Within optB88-vdW//rev-vdW-DF2, *CH₃OH → *CH₃O + *H on Ru(101̄5) predosed with oxygen to 8.9 atoms nm⁻² (1.35 nm² cell) (remark: the same calculation in rev-vdW-DF2 missed its lab check on clean surfaces' barriers; the layer rearranges into a higher form than its reference, and a lower one may exist; the search may have missed a lower arrangement of the layer; any barrier to entering the layer is left out) is found to have a transition-state energy referenced to the vapour-phase reactant of 0.25 eV.
Within RPBE//rev-vdW-DF2, the reaction Mo((CH3)3CN)2(N(CH3)2)2* → Mo((CH3)3CN)2(N(CH3)2)* + N(CH3)2* on Mo(110) precovered with 2.3 (CH3)3CN per nm² (1.75 nm² cell) is found to have a transition-state energy referenced to the vapour-phase reactant of 4.28 eV and a ΔΔE_TS (covered − clean, each vs. gas phase) of 4.07 eV.